Calculated properties

At the r²SCAN+SOC level, Mn5Si in P4/mmm shows a magnetic anisotropy constant K of -0.45 MJ/m³ and an E<sub>MAE</sub> of -0.044 meV per magnetic atom. At the r²SCAN+SOC level, Co<sub>2</sub>Ni in Immm, orthorhombic shows a magnetic anisotropy constant K of 1.15 MJ/m³, an E<sub>MAE</sub> of 0.076 meV per magnetic atom, a magnetocrystalline anisotropy field μ₀H_A of 1.8 T, a hardness parameter κ of 0.75 and an upper bound on (BH)_max of 507 kJ/m³.